[r²SCAN] 2H-YCuO2 (space group P63/mmc), -0.5% biaxial strain in the (0001) plane: lowest zone-center optical phonon frequency (negative if imaginary) = 38.65 cm^-1, average electronic part of the relative permittivity = 4.647, static refractive index n(0) averaged over directions = 2.156, ne − no = -0.154
[GGA-PBEsol] WGeSi (space group Cmmm): lowest zone-center optical phonon frequency (negative if imaginary) = 127.8 cm^-1, electron-phonon mass enhancement parameter λ = 0.117, conduction-electron mean free path at 300 K = 25.93 nm
[r²SCAN] Co1 Mn2 Zn1 (space group P4mm), +0.75% biaxial strain in the (100) plane: lowest zone-center optical phonon frequency (negative if imaginary) = 161.7 cm^-1
[r²SCAN] F8 K1 Rb1 Sb2 (space group C2): lowest zone-center optical phonon frequency (negative if imaginary) = 43.29 cm^-1, average electronic part of the relative permittivity = 2.286, static refractive index n(0) averaged over directions = 1.512